formula; space group; functional; result
KTh2Se6; Immm; r²SCAN+rVV10; "PDOS(E_F) of thorium 6d orbitals per eV per atom of Th 0.009; PDOS(E_F) of thorium 5f orbitals per eV per atom of Th 0.022; PDOS(E_F) of selenium 4p orbitals per eV per atom of Se 0.10"
Ba2Rh3; Cmce; r²SCAN; "PDOS(E_F) of barium 5d orbitals per eV per atom of Ba 0.18; PDOS(E_F) of rhodium 4d orbitals per eV per atom of Rh 0.73"
NpRu2RhB2; Cmmm; r²SCAN; "PDOS(E_F) of neptunium 6d orbitals per eV per atom of Np 0.23; PDOS(E_F) of neptunium 5f orbitals per eV per atom of Np 1.17; PDOS(E_F) of ruthenium 4d orbitals per eV per atom of Ru 0.50; PDOS(E_F) of rhodium 4d orbitals per eV per atom of Rh 0.32; PDOS(E_F) of boron 2p orbitals per eV per atom of B 0.11"
CrMnAs; P4/nmm; r²SCAN; "PDOS(E_F) of chromium 3d orbitals per eV per atom of Cr 0.21; PDOS(E_F) of manganese 3d orbitals per eV per atom of Mn 0.11; PDOS(E_F) of arsenic 4s orbitals per eV per atom of As 0.004; PDOS(E_F) of arsenic 4p orbitals per eV per atom of As 0.090"
Y5Ir3; P4/ncc; r²SCAN; "PDOS(E_F) of yttrium 4d orbitals per eV per atom of Y 0.70; PDOS(E_F) of iridium 5d orbitals per eV per atom of Ir 0.18"
ordered ScTe0.5Se0.5; R-3m; r²SCAN; "PDOS(E_F) of scandium 3d orbitals per eV per atom of Sc 1.00; PDOS(E_F) of tellurium 5s orbitals per eV per atom of Te 0.004; PDOS(E_F) of tellurium 5p orbitals per eV per atom of Te 0.066; PDOS(E_F) of selenium 4p orbitals per eV per atom of Se 0.026"
Sc5GeO5; C2/m; r²SCAN; "PDOS(E_F) of scandium 3d orbitals per eV per atom of Sc 0.40; PDOS(E_F) of germanium 4s orbitals per eV per atom of Ge 0.001; PDOS(E_F) of germanium 4p orbitals per eV per atom of Ge 0.057; PDOS(E_F) of oxygen 2p orbitals per eV per atom of O 0.020"
V3Cr3Si2; Pmm2; r²SCAN; "PDOS(E_F) of vanadium 3d orbitals per eV per atom of V 0.50; PDOS(E_F) of chromium 3d orbitals per eV per atom of Cr 0.51; PDOS(E_F) of silicon 3p orbitals per eV per atom of Si 0.063"